First-principles data

DD-PBE0 on r²SCAN+rVV10 geometries run on perovskite-type BaZrO3, I4/mcm phase, (001) film, biaxial strain of -3% (remark: not checked against measurements) finished: calculated band gap = 5.19 eV
harmonic transition-state theory on r²SCAN+rVV10//rev-vdW-DF2 run on bond cleavage in Ta(NH)F2* yielding TaNF2* + H* on ε-TaN(10-11) terminated by N atoms (remark: the same calculation in rev-vdW-DF2 missed its lab check on barriers) finished: log10 of the forward rate constant in s⁻¹ (200 °C) = 4.2, log10 of the forward rate constant in s⁻¹ (300 °C) = 5.8, log10 of the forward rate constant in s⁻¹ (400 °C) = 6.9, log10 of the backward rate constant in s⁻¹ (300 °C, per site at unit coverages) = -2.1